Calculated properties

HSEsol run on HgCdMgTe3 (Cm, No. 8), (010) facet, 9.2 Å thick film finished: IP = 5.87 eV
MS2 run on GaAl2As3 (P3m1), (11-20) surface, 8.0 Å film finished: IP = 5.50 eV
r²SCAN run on orthorhombic LaYO3 (Pnma), (001) surface, 11.7 Å film finished: IP = 4.98 eV
HISS run on NaFeO6I (P312), (11-20) surface, 5.0 Å film finished: IP = 8.75 eV
HSE run on CdAl4Sb4S (R3m), (11-20) surface, 6.5 Å film finished: IP = 5.42 eV
r²SCAN run on WAl2O6 (P-31m, No. 162), (11-20) facet, 9.5 Å thick film finished: IP = 7.72 eV
HSE run on silyl rubidium (RbSiH3) (P21/m, No. 11), (100) facet, 13.8 Å thick film finished: IP = 4.93 eV
HSE run on Pb3SSe2 (P21/m, No. 11), (100) facet, 14.8 Å thick film finished: IP = 5.08 eV